With DFT-PBE, we obtain for c-AsB an εs of 9.9.
With PET-MAD-S 1.6 (machine-learned potential), we obtain for rhombohedral BrGa2Sb (R-3m) an elastic tensor component C11 of 51.30 GPa, an elastic tensor component C12 of 26.63 GPa, an elastic tensor component C13 of 18.81 GPa, an elastic tensor component C33 of 54.12 GPa and an elastic tensor component C44 of -7.19 GPa.
Calculations on orthorhombic C2SiTa (Pmm2) with DFT (LDA) yield a N(E) within ~0.2 eV of EF of 0.359 states/eV per atom.
With DFT-PBE, we obtain for monoclinic ordered LaGa0.5Al0.5O3 (C2/m) a harmonic average of the effective mass of holes over crystal directions of 1.531 mₑ.